- Ca₂MgNP (space group P4/mmm): DFT (LDA) E_form -1.27 eV per atom
- ordered In₀.₂Ga₀.₈P₀.₈Sb₀.₂ (space group Cm): PBEsol+D3(BJ) (remark: doubtful: it includes the strain energy of another functional's geometry) E_form -0.23 eV per atom